BaSrZrSnO6 [I-4] by SCAN → alloy formation enthalpy from the I4/m parent compounds Sr$_{2}$ZrSnO$_{6}$ and Ba$_{2}$ZrSnO$_{6}$ 10.67 meV per atom